DFT results

We ran DFT (LDA) on AgHgPTe4 [No. 7] and found that its CBM effective mass is 0.06 m0. We ran DFT-PBEsol on HfZr4Cu [No. 123] and found that its elastic constant C33 is 139.5 GPa, its elastic constant C44 is 55.22 GPa, its Poisson's ratio (Hill) is 0.342, its longitudinal acoustic velocity (polycrystalline average) is 4.357 km s⁻¹, its vt (polycrystal) is 2.135 km s⁻¹ and its Debye characteristic temperature from elastic data is 261.8 K. When NaHTe [P21/m] is calculated with DFT-r2SCAN, the calculated bandgap is 2.5 eV. We ran DFT-HSE06 on NaNCO [No. 148] (external pressure of 4 GPa) and found that its calculated minimum direct band gap is 6.307 eV.